formula	symmetry	case	measured	functional	remark	result
Mo2Be6C5	R-3m	-	-	DFT (r2SCAN)	-	density 5.04 g cm⁻³; decomposition energy (negative if stable) 3 meV/atom; cohesive energy 5.80 eV per atom
WMoS8	P1	-	-	r²SCAN+D4	-	total magnetic moment per atom 0.00 μB per atom
Cu3NiO5	P-1	-	-	r²SCAN+U	-	volume 10.1 A^3/atom
V3Mn3RuGa	R-3m	-	-	DFT (r2SCAN)	-	bulk modulus 120 GPa
HgCdZn2Te4	I-42m	-	-	r²SCAN+rVV10	-	bulk modulus 47 GPa
MnAuF3	Pmma	-	-	r²SCAN+U	-	density 6.26 g cm⁻³; decomposition energy (negative if stable) 259 meV/atom
YIn2N3	P6_3mc	-	-	DFT (r2SCAN)	the magnetic order is undecided	total magnetic moment per atom 0.01 μB per atom
YbHgCl2	P-3m1	start: HSE06	-	G0W0@HSE06	-	smallest direct quasiparticle gap from G0W0 on top of HSE06 2.72 eV; G0W0 offset of the lowest direct gap above the band gap (HSE06 starting point) 0.00 eV
alpha-NiS	P63/mmc	-	density 5.5 g/cm³ (NiAs type); NiS (millerite, R3m): cohesive energy 4.12 eV per atom	r²SCAN+rVV10	-	density 5.43 g cm⁻³; decomposition energy (negative if stable) -26 meV/atom; cohesive energy 4.50 eV per atom
CsBi2VO6	P-1	-	-	r²SCAN+rVV10	-	volume 19.8 A^3/atom
Nb6BiSb	Pm-3	-	-	DFT (r2SCAN)	-	bulk modulus 174 GPa
Y2Sc3Ni3	C2/m	-	-	DFT (r2SCAN)	the magnetic order is undecided	total magnetic moment per atom 0.10 μB per atom